Calculated properties

Crystal, Space group, Case, Method, Result
CoV, "Pm-3m, #221", uniaxial strain ∥ [111]: -1.5%, MEAM (force field), energy relative to the unstrained structure 1.785 meV atom⁻¹; uniaxial stress (tension positive) -3.367 GPa
ordered HfGe0.5Si0.5O4, "I-4, #82", (001) plane strained biaxially by +0.5%, DFT (r2SCAN), energy relative to the unstrained structure 0.626 meV atom⁻¹; avg. in-plane stress (+ = tension) 2.477 GPa
LaLuCu2O5, Cm, +3.6% uniaxial strain along [010], MACE-MPA-0 (machine-learned potential), energy relative to the unstrained structure 8.253 meV atom⁻¹; uniaxial stress (tension positive) 5.513 GPa
A15 IrTi3, -, "uniaxially strained by +2.25% along [110], zero transverse strain", r2SCAN-L, energy relative to the unstrained structure 2.171 meV atom⁻¹; uniaxial stress (tension positive) 3.654 GPa
Sn5Ba3, "Cmcm, #63", (001) plane strained biaxially by +2%, SG4, energy relative to the unstrained structure 5.619 meV atom⁻¹; avg. in-plane stress (+ = tension) 1.359 GPa
CdPb4Se5, I4/mmm, -1% biaxial strain in the (110) plane, GFN1-xTB (tight binding), energy relative to the unstrained structure 3.512 meV atom⁻¹; avg. in-plane stress (+ = tension) -2.181 GPa
D022 Pd3Ta, "I4/mmm, #139", (110) plane strained biaxially by -0.5%, SevenNet-l3i5 (machine-learned potential), energy relative to the unstrained structure 0.666 meV atom⁻¹; avg. in-plane stress (+ = tension) -1.365 GPa
Na2AuGaF6, C2/m, +1% biaxial strain in the (100) plane, DFT (r2SCAN), energy relative to the unstrained structure 0.082 meV atom⁻¹; avg. in-plane stress (+ = tension) 0.496 GPa